Calculated properties

According to GGA-PBE, TiTaSnS6 in P3m1 (at 4 GPa) has an electronic density of states near the Fermi level (within about 0.2 eV) of 0.260 states/eV per atom.

According to r²SCAN, ordered W0.25Mo0.75 in P2/m (+1.5% (001) biaxial strain) has an electronic density of states near the Fermi level (within about 0.2 eV) of 0.527 states/eV per atom.

At the GGA-PBE level, Mn3Ni3GeP2 in P-6 shows an electronic density of states near the Fermi level (within about 0.2 eV) of 0.587 states/eV per atom, a spin polarization ratio near the Fermi energy of -63.37 % and a maximum spin magnetic moment on a single atom of 2.558 μ_B.

At the GGA-PBEsol level, δ-WN (-2.25% biaxial (0001) strain at constant perpendicular cell length) shows an electronic density of states near the Fermi level (within about 0.2 eV) of 0.473 states/eV per atom, a mean magnitude of the group velocity on the Fermi surface of 7.613 10⁵ m/s, a strain energy Es of 30.10 meV per atom and a mean in-plane normal stress in the tension-positive convention of -22.21 GPa.

According to GGA-PBEsol, Ni3Au in Imm2 (+1.5% biaxial strain in the (010) plane, other dimensions held) has an electronic density of states near the Fermi level (within about 0.2 eV) of 1.746 states/eV per atom, a mean magnitude of the group velocity on the Fermi surface of 1.697 10⁵ m/s, a spin polarization ratio near the Fermi energy of -76.67 %, a maximum spin magnetic moment on a single atom of 0.576 μ_B, a strain energy Es of 7.775 meV per atom and a mean in-plane normal stress in the tension-positive convention of 6.465 GPa.

At the LDA (VWN) level, LaMnFe in Imma shows an electronic density of states near the Fermi level (within about 0.2 eV) of 1.202 states/eV per atom, a spin polarization ratio near the Fermi energy of -28.75 % and a maximum spin magnetic moment on a single atom of 2.402 μ_B.

At the GGA-PBE level, MoN in P-62m shows an electronic density of states near the Fermi level (within about 0.2 eV) of 0.865 states/eV per atom.

According to GGA-PBE, InSb in Pmmn (-0.75% [100] uniaxial strain) has an electronic density of states near the Fermi level (within about 0.2 eV) of 0.424 states/eV per atom and a mean magnitude of the group velocity on the Fermi surface of 10.18 10⁵ m/s.

At the r²SCAN level, AgNi2In in F-43m shows an electronic density of states near the Fermi level (within about 0.2 eV) of 0.601 states/eV per atom and a mean magnitude of the group velocity on the Fermi surface of 5.758 10⁵ m/s.

At the GGA-PBEsol level, Cu6PbSb in P4/mmm (in the unit cell of Ni6PbSb) shows an electronic density of states near the Fermi level (within about 0.2 eV) of 0.265 states/eV per atom.

According to GGA-PBEsol, SnVN2F2 in Pm (remark: doubtful) has an electronic density of states near the Fermi level (within about 0.2 eV) of 0.121 states/eV per atom and a spin polarization ratio near the Fermi energy of 83.32 %.

According to GGA-PBEsol, TiVCu3Cd3 in P4mm has an electronic density of states near the Fermi level (within about 0.2 eV) of 0.744 states/eV per atom, a spin polarization ratio near the Fermi energy of -8.30 % and a maximum spin magnetic moment on a single atom of 0.286 μ_B.

At the GGA-PBEsol level, ordered Ta0.5Nb0.5C in P4/mmm shows an electronic density of states near the Fermi level (within about 0.2 eV) of 0.332 states/eV per atom.

According to GGA-PBE, LiGe3O4 in Cmmm (at 20 GPa) has an electronic density of states near the Fermi level (within about 0.2 eV) of 0.195 states/eV per atom.

At the GGA-PBEsol level, TiCuAl in I4mm shows an electronic density of states near the Fermi level (within about 0.2 eV) of 0.710 states/eV per atom, a mean magnitude of the group velocity on the Fermi surface of 3.024 10⁵ m/s, a shear modulus (VRH average) of 67.92 GPa, a VRH-averaged elastic modulus E of 174.1 GPa, a C11 of 182.1 GPa and a C12 of 103.9 GPa.

According to r²SCAN, Fe5Co4Pd in P4/mmm has an electronic density of states near the Fermi level (within about 0.2 eV) of 0.315 states/eV per atom, a spin polarization ratio near the Fermi energy of -22.35 % and a maximum spin magnetic moment on a single atom of 3.281 μ_B.

At the GGA-PBE level, PdCoB in Fmmm shows an electronic density of states near the Fermi level (within about 0.2 eV) of 0.885 states/eV per atom, a spin polarization ratio near the Fermi energy of -49.05 % and a maximum spin magnetic moment on a single atom of 1.103 μ_B.

At the WC level, Pd3Ni3GeSi2 in P-6 shows an electronic density of states near the Fermi level (within about 0.2 eV) of 0.269 states/eV per atom.

According to LDA, a sheet of NiSe (+4% biaxial strain in its plane) has an electronic density of states near the Fermi level (within about 0.2 eV) of 1.748 states/eV per atom, a strain energy Es of 7.083 meV per atom and a mean in-plane stress (σxx + σyy)/2 (negative in compression) of 0.427 N/m.

According to PW91, Zr2PbO3 in P-6m2 (at 9 GPa) has an electronic density of states near the Fermi level (within about 0.2 eV) of 0.516 states/eV per atom.

At the r²SCAN level, YPb3 in Pm-3m (remark: doubtful) shows an electronic density of states near the Fermi level (within about 0.2 eV) of 0.513 states/eV per atom and a mean magnitude of the group velocity on the Fermi surface of 6.388 10⁵ m/s.

At the PW91 level, ZrAs in Fm-3m (+1% (001) biaxial strain) shows an electronic density of states near the Fermi level (within about 0.2 eV) of 0.534 states/eV per atom and a mean magnitude of the group velocity on the Fermi surface of 6.955 10⁵ m/s.

At the LDA level, CSi3 in P3m1 (+0.5% (0001) biaxial strain) shows an electronic density of states near the Fermi level (within about 0.2 eV) of 0.167 states/eV per atom.

According to r²SCAN, Ti3Mo3Si4 in Amm2 has an electronic density of states near the Fermi level (within about 0.2 eV) of 0.705 states/eV per atom.